Crystal	Symmetry	Method	D(E<sub>F</sub>) [per eV per atom]
TiTa5Nb4	C2/m	DFT (r2SCAN)	1.42